crystal, symmetry, system, theory, remark, result
Fe1 Li2 O3, C2/m, -, r2SCAN+U, -, formation energy -1.85 eV per atom
Au2 Ta2 W3, I4/mmm, -, DFT-PBEsol, -, magnetic moment 0.00 μB per atom
Cd1 Ir2 Se4, Fd-3m, -, r2SCAN+rVV10, -, volume 21.8 Å³ per atom
Fe1 Mg30 O32 Zn1, P4/mmm, -, r2SCAN+U, the magnetic order is undecided, largest atomic moment 3.46 μB; magnetisation 0.08 T; lead of parallel spins over the best other order 0.0 meV per magnetic atom
ordered CsNa0.5Li1.5Bi, R3m, -, r2SCAN+rVV10, -, formation energy -0.52 eV per atom
Si1 Te3 Y1, P21/c, -, r2SCAN+rVV10, -, volume 30.2 Å³ per atom
Ba2 Bi2 O5, P21/c, -, DFT-r2SCAN, -, bulk modulus 48 GPa
r-BS, -, -, DFT-HSE06, -, calculated least direct gap 4.28 eV
(0 1 0)-oriented B1 O8 Tc1 Te1 surface, C2221, -, r2SCAN+rVV10, -, semilocal ionisation energy 6.34 eV; semilocal electron affinity 6.06 eV
Na8 S31 Ti8, P1, -, a fit to the RPA's screening (on r2SCAN's bands), -, inverse range of the screening 1.23 Å⁻¹
(0 0 1)-oriented S16 V13 surface, P-1, -, DFT-r2SCAN, -, surface energy 0.51 J/m²
Ca3Sc4O9, Amm2, (211) surface, DFT-r2SCAN, -, surface energy 1.52 J/m²
Y3NiSb3, P4/nmm, elements: metals, DFT-r2SCAN, -, energy of the cheapest swap of two unlike atoms 5.39 eV
Mg2V2O7, P-1, -, DFT-r2SCAN, -, shear modulus 44 GPa; Young's modulus 113 GPa
(2 1 1)-oriented Al7 As16 Ga8 Tl1 surface, I-42m, -, DFT-r2SCAN, -, surface energy 0.90 J/m²
pyrochlore Sc2Si2O7, -, -, DFT-r2SCAN, -, magnetic moment 0.00 μB per atom